| formula | space group | theory | volume [Å3/atom] |
|---|---|---|---|
| Ba3ZrAs3 | No. 64 | r²SCAN+rVV10 | 34 |